Simulation summary

crystal  space group  functional  result
Dy2NiMnO6 double perovskite  -  r2SCAN+U  hole mass (at 5° from the normal to the ab plane) 1.5 m_e; hole mass (along b) 2.7 m_e; hole mass (at 5° from a) 3.3 m_e
Ca6ZnSi2  Immm  DFT (r2SCAN)  volume 29.3 Å³ per atom
Ca2Cu2Zn  C2/c  DFT (r2SCAN)  shear modulus 20.9 GPa; Young's modulus 55.3 GPa; Poisson ratio 0.32; density 4.39 g/cm³; hydrostatic bulk modulus 51.2 GPa; universal anisotropy index 0.61
BaAgCd2F8  P-1  DFT (r2SCAN)  nearest neighbours (Ag–F) 2.05 Å; nearest neighbours (Cd–F) 2.23 Å; nearest neighbours (Ba–F) 2.54 Å